Calculated properties

According to HSEsol, orthorhombic Cu2AgRbCl4 in #23 has a volume of 25.9 Å³/atom. According to r²SCAN+rVV10, tetragonal ZnCdMg2Se4 in #121 has a volume of 25.6 Å³/atom.